Calculated properties

reaction Sc(MeCp)3* → Sc(MeCp)2* + (MeCp)* on Al/Sc-terminated Al3Sc(111) precovered with 3.4 C2H5 per nm², slab area 2.03 × 10⁻¹⁴ cm² per cell
functional: r²SCAN+rVV10//rev-vdW-DF2
remark: the same calculation in rev-vdW-DF2 missed its lab check on clean surfaces' barriers; the barrier may be too high, as the path starts above the reactants' lowest state; only an estimate, as no saddle converged; the clean surface's value is doubtful
coverage-induced shift of the transition-state energy from its clean-surface value, both relative to the gas phase: 1.44 eV

a-InGaZnO (In:Ga:Zn = 1:1:4), Zn atom (bonded to 3 O; to 4 O without the defect; 1.73 Å from the defect) at an O vacancy (charge 0; the missing O was bonded to 1 In and 2 Zn; nearest metals Zn at 1.6 Å, Zn at 1.7 Å, In at 1.8 Å, Zn at 2.8 Å and In at 3.0 Å)
functional: LAK on r²SCAN geometries
remark: such values missed their lab check; a learned potential made the glass; the sign means little, as η is near 1
⁶⁷Zn quadrupolar coupling constant C_Q: 9.9 MHz

beta-Si3N4, (C_N + Mg_Si) complex, charge 0, spin 1/2, on the N site with 3 Si at a mean 1.73 Å, about C1 symmetry, nucleus: C with 1 N at 1.53 Å, 2 Si at 1.91 Å and 1 Mg at 2.27 Å, part of the defect and with the most spin
functional: DD-PBE0 on HSE06 geometries
isotropic ¹³C hyperfine coupling constant: 91.2 MHz
axial component b of the carbon-13 hyperfine tensor (A∥ = a + 2b): 67.7 MHz
Voronoi atomic spin population ρ: 0.679 electrons

adsorbate-free Pt(111), Cl atom (in Cl3MoO; bonded to Mo) of the adsorbed product of the step MoOCl4 → MoOCl3* + Cl*, adsorbed at a surface density of 0.94 × 10¹⁴ per cm²
functional: r²SCAN ΔSCF on r²SCAN+rVV10 geometries
remark: not checked against measurements; the program warned about the relaxation's electronic state; the product may have lower forms; a charge-transfer final state, so the main line may lie higher
Cl 2p3/2 binding energy shift relative to Cl bonded to Mo in gas-phase MoOCl4 (work function of the adsorbate-free surface added): -2.34 eV
Cl 2p3/2 BE shift due to final-state effects, referenced to Cl bound to Mo in MoOCl4 vapor (WF of the adsorbate-free surface added to the BE): -1.81 eV

splitting of Ta(CH3)3Cl2* into Ta(CH3)2Cl2* and CH3* on the silicon-terminated (10-12) face of TaSi2 already carrying 7.9 adsorbed chlorine atoms per square nanometer, slab area 1.53 × 10⁻¹⁴ cm² per cell
functional: harmonic transition-state theory on r²SCAN+rVV10//rev-vdW-DF2
remark: the same calculation in rev-vdW-DF2 missed its lab check on clean surfaces' barriers; the surface itself rearranges; counts from the reactant's rearranged layer; the top may be too high, as its layer is in a higher form than the reactant's; may include a further rebuilding of the surface; DFT didn't follow the whole path; may be too fast, as any rise to the separated fragments isn't counted
log10 of the reactive sticking probability at 300 °C, assuming no blocking by the layer: -11.7

SiO2 on (001) silicon under 1.5% in-plane biaxial compression, Si atom (bonded to 1 O at 1.62 Å and 3 Si at 2.31 to 2.32 Å; bonded to the added O; 8.7 Å into the Si from the other interface) at interstitial O (charge 0; 8.1 Å into the Si from the interface) in a stack
functional: r²SCAN ΔSCF on HSE06 geometries
remark: atoms' shifts narrowly missed their lab check; one small model of the interface; the frozen core made Si's shifts 12% too large in test molecules
Si 2p core-level shift relative to the same atom in the defect-free structure: 0.57 eV

alpha-Ga2O3, W_Ga, q = +3, defect density 1×10²⁰ cm⁻³, without phonon-carrier scattering, orientational average
functional: HSE06 (partly with r²SCAN force constants) + T-matrix and Boltzmann transport
remark: the same calculation in r2SCAN missed its lab check on dopants that give free carriers; the defect's scattering is probably a little low
phonon thermal conductivity at room temperature with mean free paths limited to 20 nm by boundary scattering: 4.81 W/m·K
phonon thermal conductivity at room temperature with mean free paths limited to 100 nm by boundary scattering: 6.75 W/m·K
phonon thermal conductivity at room temperature with mean free paths limited to 1000 nm by boundary scattering: 9.43 W/m·K

amorphous In-Ga-Zn oxide (In:Ga:Zn = 1:4:1), O atom (bonded to 3 Ga and 1 Zn; to 2 Ga and 1 Zn without the defect; 3.34 Å from the defect) at interstitial H (charge -1; as a hydroxyl; nearest metals Ga at 2.5 Å, Zn at 2.5 Å, Ga at 2.5 Å, Ga at 2.5 Å and Ga at 2.7 Å)
functional: HSE06 on r²SCAN geometries
remark: such values missed their lab check; a learned potential made the glass; metals trap two of the electrons, and in HSE06 such forms are almost never as stable as charge +1; includes a lasting rearrangement of the glass
¹⁷O quadrupole coupling constant (C_Q): -2.07 MHz

amorphous In-Ga-Zn oxide (In:Ga:Zn = 2:1:3), O atom (bonded to 3 In and 1 Zn; 2.90 Å from the defect) at interstitial H (charge -1; as H on metal; nearest metals Zn at 1.7 Å, Zn at 1.9 Å, Zn at 2.5 Å, Zn at 2.8 Å and Zn at 3.1 Å)
functional: LAK on r²SCAN geometries
remark: such values missed their lab check; a learned potential made the glass; usually not the lowest form at this charge; includes a lasting rearrangement of the glass
¹⁷O quadrupole coupling constant (C_Q): -2.00 MHz

α-cristobalite SiO2(101) surface with 4.9 single silanols/nm², etch step (*O)3Si(NH2) + HF(g) + H2O(g) → (*O)2SiF(NH2) + *OH + H2O(g) (HF breaking the Si-O back bond, with H2O as the proton's relay), simulation box with 1.63 nm² in-plane area
functional: HSE06-D3(BJ)//r²SCAN+rVV10 with a CCSD(T) cluster correction
remark: r2SCAN+rVV10 missed its lab check on barriers
E_TS (relative to separated reactants): 0.00 eV
E(TS) − E(adsorbed products): 0.14 eV

aqueous cleavage of the Si-H bond of Si(OSiH3)2(SiH3)-H (a cluster model of silicon's native oxide) by acid hydrolysis with H3O⁺, direct mechanism with no adduct intermediate, 3 additional explicit waters, etchant concentration 1 mol/L
functional: ωB97M-V/C-PCM//B3LYP-D4
remark: this method missed its lab check; probably too high, as the hydronium must stay beside the bond
ΔG of the reactant complex vs. separated reactants (25 °C): 49.4 kJ/mol
ΔG(separated reactants → TS) at 25 °C for Si–H rupture accompanied by Si–O formation and 3 H transfers: 127.5 kJ/mol
Gibbs free energy of the product complex relative to the separated reactants at 25 °C: -40.8 kJ/mol

a-InGaZnO (In:Ga:Zn = 3:1:2), O atom (bonded to 3 In and 1 Zn; to 2 In and 2 Zn without the defect; 2.77 Å from the defect) at interstitial H (charge -1; as H on metal; nearest metals Zn at 1.6 Å, Zn at 1.8 Å, Zn at 3.0 Å, Zn at 3.6 Å and Ga at 3.7 Å)
functional: r²SCAN
remark: not checked against measurements; a learned potential made the glass; usually not the lowest form at this charge; includes a lasting rearrangement of the glass; without the cell's charged background, about 0.2 eV higher per unit of positive charge; with the core hole its sign may differ
initial-state O 1s core-level binding energy shift relative to the O average in the defect-free film: -0.40 eV
O 1s binding energy shift without final-state effects, relative to the same atom in the absence of the defect: -0.13 eV